DFT (r2SCAN) predicts that a neutral silver antisite on the sodium site ($\mathrm{Ag_{Na}}$) in triclinic Na$_{2}$AgBi$_{3}$S$_{6}$ [P$\bar{1}$, #2] (24 atoms per supercell, pure elements as reference) (remark: doubtful: it includes the strain energy of another functional's geometry) has a defect formation energy of 2.36 eV.
DFT-PBE predicts that a neutral hafnium antisite on the indium site ($\mathrm{Hf_{In}}$) in Hf$_{2}$InC MAX phase (32 atoms per supercell, pure elements as reference) has a defect formation energy of 1.54 eV.
rVV10 predicts that a neutral tungsten antisite on the tellurium site ($\mathrm{W_{Te}}$) (site 5 of 6) in a sheet of WMo$_{3}$Se$_{2}$Te$_{6}$ (24 atoms per supercell, pure elements as reference) has a defect formation energy of 3.88 eV.
DFT (r2SCAN) gives a neutral Hf-on-Ta antisite (site 2 of 2) in HfTa2NbC4 [P2/m] (32-atom cell, from the pure elements) (remark: doubtful: it includes the strain energy of another functional's geometry) a defect formation energy of -0.73 eV.